Na₄Cr₃VSe₈ (R3̄m)
functional: r2SCAN meta-GGA
magnetic moment on the chromium atom: 2.98 Bohr magnetons
magnetic moment on the vanadium atom: 1.88 Bohr magnetons

C₁₁H₁₄N₂O₅ (P2₁)
functional: r2SCAN+rVV10
average volume of carbon atoms by Bader partitioning: 7.5 Å³
average volume of hydrogen atoms by Bader partitioning: 6.0 Å³
average volume of oxygen atoms by Bader partitioning: 16.3 Å³
average volume of nitrogen atoms by Bader partitioning: 12.6 Å³

CsAgBiF₆ (P1)
functional: r2SCAN meta-GGA
effective electron mass m*e (∥ [011]): 17 m₀

Cs3GaBr4 (Pmn21)
functional: r2SCAN+rVV10
barycentre of the filled part of the Br 4p band referenced to the valence band edge Ev: -1.73 eV

Sr₂PdTiO₆ (I4/m)
functional: r2SCAN meta-GGA
theoretical density: 5.90 g/cm³

KPb₂Cl₅ (P2₁/c)
functional: r2SCAN+rVV10
single-crystal elastic constant C11: 49.9 GPa
single-crystal elastic constant C12: 23.3 GPa
single-crystal elastic constant C13: 23.8 GPa
single-crystal elastic constant C22: 42.3 GPa
single-crystal elastic constant C23: 17.8 GPa
single-crystal elastic constant C33: 42.2 GPa

RbLuCuTe₃ (Cmcm)
functional: r2SCAN+rVV10
average volume of rubidium atoms by Bader partitioning: 28.5 Å³
average volume of lutetium atoms by Bader partitioning: 15.2 Å³
average volume of copper atoms by Bader partitioning: 15.9 Å³
average volume of tellurium atoms by Bader partitioning: 43.1 Å³

C₅H₁₁NNiO₇S (P2₁)
functional: r2SCAN+rVV10 shifted to the HSE06 gap
589 nm refractive index along an indicatrix axis inclined at 31° to a: 1.63
refractive index (589 nm, 45° from c): 1.68
refractive index for 589 nm light polarised parallel to the b-axis: 1.70